Simulation summary

C6H12ClNO2 (P2_1) by r2SCAN+rVV10 → average atomic basin volume of carbon from Bader analysis 7.5 Å^3, average atomic basin volume of hydrogen from Bader analysis 5.4 Å^3, average atomic basin volume of oxygen from Bader analysis 18.3 Å^3, average atomic basin volume of nitrogen from Bader analysis 10.5 Å^3, average atomic basin volume of chlorine from Bader analysis 33.1 Å^3
ScPd3In2 (P4/mmm) by DFT (r2SCAN) → Sc 3d orbital occupancy per atom 1.7, DOS-weighted average of E − EF over occupied Sc 3d states -2.51 eV, Pd 4d orbital occupancy per atom 9.3, DOS-weighted average of E − EF over occupied Pd 4d states -3.39 eV, In 5s orbital occupancy per atom 1.1, DOS-weighted average of E − EF over occupied In 5s states -6.43 eV
TaCuSi2 (P4/nmm) by DFT (r2SCAN) → ħω_p (intraband, unscreened) 2.36 eV, first (lowest) plasmon energy 20.15 eV, solar absorptivity of the opaque material 48 %, visible transmittance T_vis at a film thickness of 10 nm 16 %, hyperbolic bandwidth 0.00 eV, average interband ε₂ between 800 and 2500 nm 22
LiTlVI6 (C2) by r2SCAN+U+rVV10 → DOS(EF) (with SOC) 0.54 per eV per atom
Mn3FeO8 (R-3m) by hybrid DFT (HSE06) → calculated band gap 2.82 eV
K2Sn3Br8 (C2/m) by r2SCAN+rVV10 → E_hull 57 meV atom⁻¹, atomisation energy per atom 3.00 eV per atom, density 3.70 g/cm³, SOC-corrected formation energy -1.141 eV per atom
NbVPd14 (P4/mmm) by DFT (r2SCAN) → magnitude of e²qQ/h at the V site 2.01 MHz, highest V NQR frequency 0.431 MHz
Y2Rh3In (P-3m1) by DFT (r2SCAN) → average partial charge on yttrium by Bader partitioning 1.63 e, average partial charge on rhodium by Bader partitioning -1.19 e, average partial charge on indium by Bader partitioning 0.32 e
Ag3Bi3SnSe8 (R-3m) by hybrid DFT (HSE06) → calculated band gap 0.44 eV
HfZr2Co2Pd2As4 (Pm) by DFT (r2SCAN) → cell volume per atom 17.0 A^3/atom
Sc6PtAu5 (Immm) by DFT (r2SCAN) → PDOS(EF) of scandium 3d orbitals per eV per atom of Sc 0.71, PDOS(EF) of platinum 5d orbitals per eV per atom of Pt 0.19, PDOS(EF) of gold 5d orbitals per eV per atom of Au 0.094
NaPaOS2 (Cmcm) by hybrid DFT (HSE06) → calculated band gap 1.94 eV
CuScSnTe3 (C2/m) by r2SCAN+rVV10 → formation energy -0.61 eV per atom
Co4SnS8 (F-43m) by hybrid DFT (HSE06) → calculated band gap 1.44 eV
calcite lutetium borate (R-3c) by DFT (r2SCAN) → Vzz(Lu) -10.5 ×10²¹ V/m², asymmetry parameter η of the Lu EFG tensor 0.00, magnitude of e²qQ/h at the Lu site 886 MHz, highest Lu NQR frequency 190 MHz, Vzz(B) 2.74 ×10²¹ V/m², asymmetry parameter η of the B EFG tensor 0.00
Fe3Pd4Cu (I4/mmm) by DFT (r2SCAN) → average partial charge on iron by Bader partitioning 0.65 e, average partial charge on palladium by Bader partitioning -0.52 e, average partial charge on copper by Bader partitioning 0.11 e